[r2SCAN molecular dynamics] silicon (Fd-3m), recoil event initiated on the silicon sublattice, bonded to 4 Si, 144-atom cell at 0 K, kicked about 3° off [111], 3° from pointing at a bonded neighbour, on a line that passes 0.1 Å from the Si atom 2.4 Å ahead, one trajectory after a recoil of 13.1 eV: distance of the struck atom from its site (at 3.58 fs) = 0.34 Å, distance of the struck atom from its site (at 4.82 fs) = 0.45 Å, distance of the struck atom from its site (at 7.51 fs) = 0.66 Å, distance of the struck atom from its site (at 11.07 fs) = 0.86 Å, distance of the struck atom from its site (at 16.54 fs) = 0.93 Å, distance of the struck atom from its site (at 25.19 fs) = 0.81 Å